With r2SCAN on r2SCAN+rVV10 geometries, we obtain for a free-standing (-111) film of 6 cation layers cut from monoclinic (P21/c) Hf0.5Zr0.5O2 (Hf and Zr in alternate planes, bare, doped with 2 Ga for Hf and 1 O vacancy per 44 Å² cell, dopants in the middle layers) (remark: not checked against measurements) a solution energy (taking up β-Ga2O3 and giving off monoclinic HfO2) of 1.265 eV per Ga and a magnitude of the change on doping in the vacuum-level step of 0.13 eV.